Computed values

Formula  Space group  System  Theory  Remark  Result
YPd5Sn  P4/mmm  neutral Pd-on-Sn antisite, 28-atom cell  r2SCAN  -  density of states within about 0.4 eV of the Fermi level 0.424 states/eV per atom
In4SSe2Te3  Cm, monoclinic  Ge_In defect (next to 5 Te), substitution level 1/12  rVV10  doubtful: the cells may differ in a second way, such as a distortion that only some of them made, so their differences needn't come from the stated change  density of states within about 0.4 eV of the Fermi level 0.321 states/eV per atom
Hf2PSe2  R-3m  Mo substituting for Hf, 1 in 14  rVV10  -  density of states within about 0.4 eV of the Fermi level 0.283 states/eV per atom
BaPt2Au3  P6/mmm  neutral Ba vacancy, 36-atom cell  PBEsol  -  density of states within about 0.4 eV of the Fermi level 0.500 states/eV per atom
Ni2FeGeO6  R3, rhombohedral  -  r2SCAN  doubtful  density of states within about 0.4 eV of the Fermi level 0.241 states/eV per atom; spin polarisation near the Fermi level 98.77 %
AlInScY  P4mm, tetragonal  neutral Sc_Y defect, cell size N_atoms = 32  PBEsol  -  density of states within about 0.4 eV of the Fermi level 0.619 states/eV per atom
RhNiP  P4/nmm  -  r2SCAN  -  density of states within about 0.4 eV of the Fermi level 0.182 states/eV per atom
CaTi2Ga4  I4/mmm  neutral Ga interstitial, 28-atom cell  r²SCAN+rVV10  -  density of states within about 0.4 eV of the Fermi level 0.619 states/eV per atom
BaNi4O8  R-3m  Sn substituting for Ni (site 1 of 2), 1 in 8  HSE06  doubtful: the cells may differ in a second way, such as a distortion that only some of them made, so their differences needn't come from the stated change  density of states within about 0.4 eV of the Fermi level 0.007 states/eV per atom
Al3AuLa3Si2  P31m, trigonal  neutral Al_Si defect, cell size N_atoms = 27  PBEsol  -  density of states within about 0.4 eV of the Fermi level 0.487 states/eV per atom
Co3TaTi2  P4/mmm, tetragonal  Nb_Ti defect, substitution level 1/8  MS-PBEl  -  density of states within about 0.4 eV of the Fermi level 1.083 states/eV per atom
Nb2TaCN2  P-6m2, hexagonal  -  r2SCAN  -  density of states within about 0.4 eV of the Fermi level 0.325 states/eV per atom
SnTaHfS6  P3m1, trigonal  neutral V_S defect (site 5 of 6), cell size N_atoms = 36  r²SCAN+D3(BJ)  -  density of states within about 0.4 eV of the Fermi level 0.184 states/eV per atom
TaHf4C3N2  Cm, monoclinic  neutral V_Hf defect (site 2 of 4), cell size N_atoms = 30  PBEsol  -  density of states within about 0.4 eV of the Fermi level 0.201 states/eV per atom
Ba2Au  I41/amd  -  HSE06  -  density of states within about 0.4 eV of the Fermi level 0.705 states/eV per atom
Ru6Nb2TaTi3  P-3m1, trigonal  -  PBEsol  -  density of states within about 0.4 eV of the Fermi level 1.117 states/eV per atom